Simulation summary

Compound; Space group; Theory; Result
K2Y2HfSe6; C2/m, No. 12; r2SCAN+rVV10; "K-site V_zz -1.46 ×10²¹ V/m²; potassium electric field gradient (EFG) asymmetry parameter 0.17; magnitude of C_Q(K) 2.12 MHz; frequency of the uppermost K NQR line 1.07 MHz; Y-site V_zz 1.00 ×10²¹ V/m²; yttrium electric field gradient (EFG) asymmetry parameter 0.27"
Y4As3S; I4/mmm, No. 139; r2SCAN; "shear elastic modulus 60.0 GPa; tensile modulus 146 GPa; Poisson's ratio σ 0.22; theoretical density 5.34 g/cm^3; bulk modulus 86.0 GPa; universal elastic anisotropy index 0.53"
Zr5FeBi2; Pbam, No. 55; r2SCAN; "mean Bader effective charge Q_B of Zr 1.09 e; mean Bader effective charge Q_B of Fe -2.15 e; mean Bader effective charge Q_B of Bi -1.66 e"
ZrTi2AuN; P4/mmm, No. 123; r2SCAN; "CIELAB lightness L* 77; a* 2; b* coordinate in CIELAB colour space -1; chroma C* 2"
InVTe3; P21/m, No. 11; r2SCAN+rVV10; magnitude of the spin contribution to the vanadium magnetic moment in the presence of SOC 2.07 μB
Ni14PtZn; Amm2, No. 38; r2SCAN; "per-atom electron population of the occupied Ni(3d) states 8.8; centre of gravity of the occupied Ni 3d states with respect to the Fermi energy -2.23 eV; per-atom electron population of the occupied Pt(5d) states 9.1; centre of gravity of the occupied Pt 5d states with respect to the Fermi energy -4.22 eV; per-atom electron population of the occupied Zn(3d) states 10; centre of gravity of the occupied Zn 3d states with respect to the Fermi energy -7.52 eV"
NiP2TeO8; P21/m, No. 11; r2SCAN+U; largest local spin moment inside an integration sphere 1.71 μB
Ca2Pd4Sn3Bi; P-4m2, No. 115; r2SCAN; "real part of the dielectric function at 633 nm -9.8; imaginary part of the dielectric function at 633 nm 8.9"